DFT results

Crystal & Symmetry & Case & Method & Remark & Result & observed \\
\hline
tetragonal CsLi4BaSrLaAl12N16 & I-4 & - & HSE06 & - & computed band gap 3.72 eV & - \\
danburite (CaSi2B2O8) & - & - & r2SCAN & - & net magnetic moment μ 0.00 Bohr magnetons per atom & - \\
LaGaTe2 & P21/m & - & an optimally tuned hybrid with spin-orbit coupling & - & computed band gap 1.44 eV & - \\
AcInO3 & Pnma & - & r2SCAN & without LO-TO splitting & highest phonon wavenumber at q = 0 (without LO–TO splitting) 620 cm^-1 & - \\
monoclinic Cu2Ti6O13 & C2/m & - & r2SCAN+U & - & computed band gap 1.46 eV & - \\
orthorhombic YFe11Si & Imm2 & - & PBEsol & - & bulk modulus B 159 GPa & - \\
trigonal Zr6In4C3H2 & P-3m1 & - & r2SCAN & - & net magnetic moment μ 0.00 Bohr magnetons per atom & - \\
trigonal KZr2N3 & P-3m1 & - & r2SCAN & - & V/N 14.2 Å³/atom & - \\
monoclinic LiMgCdAlO4 & Pc & - & r2SCAN & - & ΔEf -2.50 eV per atom & - \\
orthorhombic MnAl (manganese aluminum) & Pnma & - & r2SCAN & - & largest atomic magnetic moment 3.24 Bohr magnetons; magnetization 1.30 T; magnitude of the spin polarization at the Fermi level 28 %; magnetic energy difference ΔE = E_other − EFM (lowest-energy other order) 81 meV per magnetic atom & MnAl (phase not stated): saturation magnetisation = 0.704 T; MnAl (τ, P4/mmm): ordered moment = 1.94 μB (for Mn) \\
triclinic Ba3PdV4(PO4)8 & P1 & - & HSE06 & - & computed band gap 2.57 eV & - \\
rhombohedral SrY2Rh9 & R-3m & - & r2SCAN & - & theoretical density 9.46 g cm⁻³; E_hull (compound itself excluded from the hull) -1 meV per atom; energy of cohesion 5.37 eV per atom; total density of states (TDOS) at EF 0.97 per eV per atom & - \\
monoclinic Si3SbAs2 & C2/m & - & r2SCAN+D4 & - & bulk modulus B 28 GPa & - \\
(C16H17ONSe)(C16H17O2N) & P1 & - & r2SCAN+D4 & - & shear modulus μ 5 GPa; E 14 GPa & - \\
monoclinic Sc5Se5S3 & P2_1 & - & r2SCAN+rVV10 & - & V/N 23.3 Å³/atom & - \\
trigonal Fe5Ni6Ga & P-3m1 & H interstitial (H_i) & r2SCAN & - & E_bind (single H interstitial) -0.05 eV; relaxation volume of one H interstitial 1.4 Å^3; net cell magnetic moment change ΔM for one added H atom -0.68 Bohr magnetons; net magnetic moment reduction caused by one added H atom 0.68 Bohr magnetons & - \\
orthorhombic SrBiZnVO6 & Pnma & - & HSE06 & - & computed band gap 4.37 eV & - \\
Ca4H5(NH)(NH2) & Cm & - & r2SCAN & - & theoretical density 1.96 g cm⁻³; energy of cohesion 3.29 eV per atom & - \\
LiCaZnAlO4 & I-4 & - & r2SCAN & - & ΔEf -2.65 eV per atom & - \\
monoclinic Al3F11 & C2/m & (2 0 -1) surface plane & r2SCAN & - & surface energy 1.18 J m-2 & - \\
monoclinic SnWO4 (tin tungstate) & C2/c & - & r2SCAN & - & theoretical density 6.82 g cm⁻³; E_hull (compound itself excluded from the hull) 75 meV per atom; energy of cohesion 5.71 eV per atom & - \\
monoclinic BaGd7Sc7HfO16 & Cm & - & r2SCAN & - & theoretical density 5.77 g cm⁻³; E_hull (compound itself excluded from the hull) 166 meV per atom; energy of cohesion 6.45 eV per atom & - \\
orthorhombic YGe3 & Cmcm & (1 3 1) surface plane, slab: large & RPBE & - & RPBE ΔE_ads(*O) -0.97 eV & - \\
trigonal Y7Bi3Te6 & P-31m & - & r2SCAN+rVV10 & - & ΔEf -1.47 eV per atom & - \\
rhombohedral NiV3O6 & R3 & neutral O vacancy (Vac_O), μ_O at the O-rich limit & r2SCAN & - & formation energy 4.86 eV & - \\
Pt2Ga3 & P-3m1 & - & r2SCAN & - & theoretical density 12.17 g cm⁻³; E_hull (compound itself excluded from the hull) 20 meV per atom; energy of cohesion 4.62 eV per atom; total density of states (TDOS) at EF 0.25 per eV per atom & - \\
Ta4NbRe5 & R-3m & (10-17) surface & r2SCAN & - & work function 4.46 eV & - \\
rhombohedral CuZnTeI & R3m & (11-26) surface plane & r2SCAN+rVV10 & perhaps lowered by a distortion & surface energy 0.41 J m-2 & - \\
monoclinic Cr4BeB4 & C2/m & H interstitial (H_i) & r2SCAN & in a cell of 36 atoms & E_bind (single H interstitial) -1.01 eV; relaxation volume of one H interstitial 3.1 Å^3 & - \\
monoclinic SrLaZnTaO6 & P2_1 & - & r2SCAN & - & bulk modulus B 155 GPa & - \\
tetragonal VW4 & I4/mmm & (1 1 0) surface plane & r2SCAN & - & work function 4.82 eV & - \\
trigonal InAl2Sb3 & P3m1 & H interstitial (H_i) & the study of a defect (r2SCAN+rVV10, against HSE06's band edges) & - & defect formation energy at mid-gap under the most favorable growth conditions 1.37 eV & - \\